V3C (Pnma, No. 62); r2SCAN; volume: 11 Å3/atom
W2SSe2Te (P3m1, No. 156), +1.6% (0001) biaxial strain; SevenNet-0+D3(BJ) (machine-learned potential); volume: 21 Å3/atom